DFT results

According to HSE06 hybrid DFT, an O vacancy near the interface of Al2O3 on Ge(001) (6.0 Å into the amorphous Al2O3 from interface 2, the lower (001) face of Ge against Al2O3, at a site bonded to 3 Al) (remark: one site in one model; includes a wider rearrangement of the stack; not converged with the cell's size; a lower structure may be missing; this method missed its lab check) has an effective U for charge state +1 of 0.52 eV.